Within r2SCAN, CuAu6 [R-3m] is found to have a reflectivity at 450 nm of 52 %, a reflectivity at 550 nm of 69 %, a reflectivity at 633 nm of 82 % and a reflectivity at 650 nm of 84 %.

(AsCl4)(AsF6) [P4/n] was studied in r2SCAN+rVV10, where its volume equals 18.6 Å^3/atom.

Within r2SCAN shifted to the HSE06 gap, Ca6N3ICl2 [P-3m1] is found to have a direct absorption edge (α = 1 μm⁻¹) of 3.54 eV, a computed E_onset − E_g of 0.22 eV, a direct absorption edge (α = 10 μm⁻¹) of 3.97 eV, an optical absorption coefficient for vertical transitions at a wavelength of 589 nm of 0.00 per μm and a limiting efficiency of a 0.5-micrometre-thick solar cell based on the direct absorption spectrum of 1.0 %.

Within r2SCAN, CrMnSb2 [P-3m1] is found to have a (ρλ)_max (worst transport axis) of 18.8 ×10⁻¹⁶ Ω m² and a spin polarization of the current of 79 %.

Within r2SCAN, Pd6InO8 [Fm-3m] is found to have an E_f of -0.81 eV/atom.

Rb2LaGaO4 [I-4] was studied in r2SCAN, where its electron band mass equals 0.48 m₀.

C29H29NO8S2 [P1] was studied in HSE06, where its computed smallest direct band-gap energy E_g,dir equals 4.89 eV and its bandgap calculated with spin–orbit coupling (SOC) equals 4.89 eV.

CuV2Te2O10 [P-1] was studied in r2SCAN+U, where its Te 5p electron count per atom (filled states) equals 1.8, its mean energy of the filled tellurium 5p states measured from the valence band edge equals -4.49 eV, its O 2p electron count per atom (filled states) equals 4.9 and its mean energy of the filled oxygen 2p states measured from the valence band edge equals -2.94 eV.

Within r2SCAN, HfIrCu [Cmcm] is found to have a volume-normalized absorption cross section of a small nanosphere in water (400–700 nm) of 16 μm²/μm³ and a volume-normalized absorption cross section of a small nanosphere in water (700–1350 nm) of 5.4 μm²/μm³.

Within r2SCAN, URu2Rh [P4/mmm] is found to have a reflectivity at 450 nm of 63 %, a reflectivity at 550 nm of 61 %, a reflectivity at 633 nm of 65 % and a reflectivity at 650 nm of 65 %.

LiCaBi [P-62m] was studied in r2SCAN+rVV10, where its volume equals 26.1 Å^3/atom.

Within r2SCAN+rVV10 shifted to the HSE06 gap, LiAg4Cl5 [P3m1] is found to have a refractive index for 589 nm light polarised normal to the c axis of 1.86 and a refractive index at 589 nm for light polarized along c of 1.96.

Within HSE06, Ba3InAl2O8 [C2/m] is found to have a computed bandgap of 2.31 eV.

Sr2TiO(PO4)2 [Cc] was studied in r2SCAN, where its hole band mass in a direction inclined at 9° to [100] equals 2.7 m₀, its m* of holes at 9° from the normal to (001) equals 11 m₀ and its b-axis hole mass m_h,b equals 16 m₀.

WMo3Se2S6 [P3m1] was studied in HSE06, where its computed smallest direct band-gap energy E_g,dir equals 1.26 eV, its bandgap calculated with spin–orbit coupling (SOC) equals 1.12 eV and its computed minimum direct band gap with spin-orbit coupling equals 1.12 eV.

Within r2SCAN, SrLaPt2P2 [P-3m1] is found to have a volume of 21.6 Å^3/atom.